Calculations on ZrMoGe(010) (space group Pnma) (5.3 Å film) with DFT (r2SCAN) yield a density of states within about 0.2 eV of the Fermi level of 0.893 states/eV per atom.

Calculations on RhCo2NiAl4 (space group R-3m) with DFT (r2SCAN) yield a density of states within about 0.2 eV of the Fermi level of 0.251 states/eV per atom, a spin polarisation near the Fermi level of 30.11 % and a largest spin moment on one atom of 0.905 μB.

Calculations on ScNbSi (space group P4/nmm) with optB86b-vdW yield a density of states within about 0.2 eV of the Fermi level of 0.987 states/eV per atom.

With HISS, we obtain for Fe3CoPt4 (space group P4/mmm) a density of states within about 0.2 eV of the Fermi level of 0.363 states/eV per atom, a spin polarisation near the Fermi level of -41.50 % and a largest spin moment on one atom of 3.475 μB.

With PBEsol+SOC, we obtain for MnFe4Ni5(110) (space group P4/m) (3.9 Å film) a density of states within about 0.2 eV of the Fermi level of 1.155 states/eV per atom, a largest spin moment on one atom of 3.196 μB and a largest orbital moment on one atom, in size of 0.060 μB.

With hybrid DFT (HSE06), we obtain for CoAg3Zn4(110) (space group P4/mmm) (6.0 Å film) (remark: doubtful) a density of states within about 0.2 eV of the Fermi level of 0.303 states/eV per atom.

Calculations on the (11-20) surface of SrCaRhGa (space group R3m) (10.6 Å film) with DFT-PBEsol yield a density of states within about 0.2 eV of the Fermi level of 0.670 states/eV per atom.

With hybrid DFT (HSE06), we obtain for RhPtGe(110) (space group F-43m) (8.1 Å film) a density of states within about 0.2 eV of the Fermi level of 0.349 states/eV per atom.